formula & space group & system & method & result \\
\hline
trigonal In4NP3 & P3m1 & - & r²SCAN & V/N 23.1 Å3/atom \\
monoclinic Pt2Cu & C2/c & - & optB86b-vdW & calculated Eg 0.00 eV \\
Hf3Fe2Ni & P4/mmm & +3% uniaxial strain along [100] & MACE-MPA-0 (machine-learned potential) & min. optical phonon freq. at Γ (imag. as negative) 53.75 cm^-1 \\
monoclinic Ti2Al3 & C2/m & - & MS-PBEl & enthalpy of formation -0.32 eV/atom \\